Q: What does PBEsol give for MgZn3O4 (space group Pmm2) (remark: doubtful)?
A: The static dielectric constant ε0 is 9.